Simulation summary

CaLaMg<sub>2</sub>Au<sub>3</sub>Te<sub>2</sub> in P4/nmm by r²SCAN -> ΔH<sub>f</sub> -1.03 eV/atom
rock-salt CdTe, (311) surface plane by r²SCAN+rVV10 (remark: perhaps lowered by a distortion) -> E<sub>surf</sub> 0.40 J/m2
Cu12Ti4SiO16 in I23 by r²SCAN -> computed Kane energy at the minimum direct band gap 0.01 eV
B<sub>3</sub>ON<sub>2</sub>H in Cm by HSE06 -> computed band-gap energy 5.85 eV
Au<sub>4</sub>SiSe<sub>4</sub> in I-42m by HSE06 -> computed minimum direct energy gap 1.58 eV
ScTi<sub>2</sub>N<sub>3</sub> in P-3m1, spin-orbit: if heavy by r²SCAN -> minimum over directions of the phonon-limited resistivity ρ at room temperature (r2SCAN, with SOC correction if any) 24.11 uOhm cm, resistivity anisotropy ρ<sub>max</sub>/ρ<sub>min</sub> (r2SCAN, with any spin-orbit correction) 1.55, r2SCAN Ziman electron-phonon resistivity at 77 K, SOC-corrected where applicable 2.06 uOhm cm, d ln ρ<sub>e</sub>-ph/dT at room temperature (r2SCAN, SOC-corrected where applicable) 0.448 % per K, electron Drude lifetime τ<sub>D</sub> at room temperature from r2SCAN, with spin–orbit correction if any 6.8 fs, plasma frequency (r2SCAN, with any SOC correction) 5.12 eV
Rh2Si in Pnma by r²SCAN -> crystallographic density D<sub>x</sub> 9.85 g/cm3, signed distance to the hull of all other phases (positive above) -34 meV atom⁻¹, atomisation energy per atom 5.91 eV/atom, D(E<sub>F</sub>) 0.75 per eV per atom [measured: density = 9.899 g/cm³ (PbCl2 type, X-ray density)]
CuSbTe<sub>2</sub> in P3m1, (01-11) surface plane by r²SCAN -> E<sub>surf</sub> 0.21 J/m2
LiCa3Mg5P5S in P3m1 by HSEsol -> computed band-gap energy 0.93 eV
CaRuO3 in Pnma by r²SCAN -> maximum on-site magnetic moment 1.13 μ_B, net magnetization 0.41 T, abs((N_↑ − N_↓)/(N_↑ + N_↓)) at E<sub>F</sub> 100 %, ferromagnetic stabilization energy relative to the lowest competing magnetic order 35 meV per magnetic atom
WRhPd in Imm2 by isotropic Eliashberg theory in r²SCAN -> r2SCAN-based critical temperature within the isotropic Migdal–Eliashberg formalism 0.6 K
LaBiO<sub>4</sub> in Cmc2<sub>1</sub> by r²SCAN -> bulk modulus B<sub>0</sub> 109 GPa
NaSrCdAlS<sub>4</sub> in Pc by DD-r²SCANH with spin-orbit coupling -> DD-r²SCANH direct–fundamental gap difference E<sub>g</sub>,dir − E<sub>g</sub> 0.09 eV
Al<sub>2</sub>O<sub>3</sub> in R3m, (01-15) surface plane by r²SCAN -> E<sub>surf</sub> 1.54 J/m2 [measured: Al2O3 (phase not stated): mean surface energy = 0.905 J/m² (face)]
Cs2Pd3PtSe6 in R-3m by r²SCAN+rVV10 -> atomic volume 27.6 A^3/atom
HfTi<sub>3</sub>O<sub>8</sub> in P-1 by r²SCAN -> crystallographic density D<sub>x</sub> 6.09 g/cm3, signed distance to the hull of all other phases (positive above) 50 meV atom⁻¹, atomisation energy per atom 6.99 eV/atom